{"formula": "MnPt2Co3", "sg": "C2/m", "xc": "DFT (PBEsol)", "magnetic moment [μ_B/atom]": 1.39}
{"formula": "Fe3CoPtNi7", "sg": "Pmmm", "xc": "r2SCAN+rVV10", "magnetic moment [μ_B/atom]": 1.38}